Simulation summary

C dangling bond (backed by three Si, a C adatom on the hollow site) with added H near the interface of SiO2 on the polar faces of 4H-SiC (model 3), 0.4 Å inside the amorphous SiO₂ layer from interface 1, which it forms with the Si face ((0001)) of 4H-SiC by HSE06 (remark: one site in one model; a lower structure may be missing; this method missed its lab check) => energy change on passivation with the atomic chemical potential set by H₂ molecules and the Fermi level at the center of the 4H-SiC bandgap (negative if energy is released) -2.46 eV